Within DFT-r2SCAN, Nb₂AlC MAX phase (#194) is found to have a ρ of 6.41 g/cc, a decomposition energy (negative if stable) of 1 meV/atom, an E_coh of 6.61 eV per atom and a DOS at the Fermi level of 0.39 per eV per atom. As measured, it has a density of 6.44 g/cm³ (ceramic). CaGa₂S₄ (#66) was studied in DFT-r2SCAN, where its ρ equals 3.29 g/cc, its decomposition energy (negative if stable) equals 18 meV/atom and its E_coh equals 4.10 eV per atom. CrSI (#131) was studied in r2SCAN+rVV10, where its ρ equals 4.84 g/cc and its E_coh equals 3.59 eV per atom. Within r2SCAN+D4, Bi₂S₃ (#166) is found to have a ρ of 6.47 g/cc and a decomposition energy (negative if stable) of 32 meV/atom. As measured, Bi2S3 (bismuthinite, Pnma) has a density of 6.78 g/cm³ (natural mineral).